the Ni-Pt-Bi compound NiPtBi₃ (P2₁/m) (at 6 GPa) was studied in HSE06, where its theoretical band gap Eg equals 0.00 eV.

Within r2SCAN, the Pt-Rh-Al compound PtRh₅Al₆ (Cmmm) is found to have a theoretical band gap Eg of 0.00 eV.

Within r2SCAN+rVV10, GeAs4S7 (P-3m1) is found to have a theoretical band gap Eg of 0.66 eV.

Within HSE06, the cerium arsenide CeAs₅ (P2₁/m) (on the lattice of CeP5) is found to have a theoretical band gap Eg of 0.00 eV.

the titanium yttrium nitride Ti₆Y₂N (P3̄m1) was studied in LDA, where its theoretical band gap Eg equals 0.00 eV.

Within HSEsol, CdHg4Se3STe (C2221) (+2% biaxial strain in the (010) plane, other dimensions held) is found to have a theoretical band gap Eg of 0.00 eV.

the Sr-Pd-Ag compound Sr₂Pd₂Ag (C2/c) was studied in HSE12, where its theoretical band gap Eg equals 0.00 eV.

ZrSiC2 (P3m1) (+1.5% biaxial strain in the (0001) plane) was studied in PBEsol, where its theoretical band gap Eg equals 0.49 eV.

Within vdW-DF-C09, the Fe-Ni compound Fe₇Ni (Cmmm) (+1.2% biaxial strain in the (001) plane) is found to have a theoretical band gap Eg of 0.00 eV.

NbVTi₄Si₂C₈ (Pm) was studied in HSE06, where its theoretical band gap Eg equals 0.00 eV.

Ag₂CdPbSSe₃ (Amm2) was studied in r2SCAN, where its theoretical band gap Eg equals 0.00 eV.

Mg₂SbN₃ (C2/c) was studied in revM06, where its theoretical band gap Eg equals 4.54 eV.

the Ru-Co-Pd compound Ru₂Co₃Pd₂ (C2/m) was studied in HSE12s, where its theoretical band gap Eg equals 0.00 eV.

CdTiTeO₆ (P3̄1c) was studied in HSE06, where its theoretical band gap Eg equals 3.93 eV.

Within OFR2, the tantalum osmium silver oxide TaOsAgO₆ (P312) (+1% biaxial strain in the (0001) plane) is found to have a theoretical band gap Eg of 0.00 eV.

HfNbTaTiC₄ (P1̄) was studied in HSE12, where its theoretical band gap Eg equals 0.00 eV.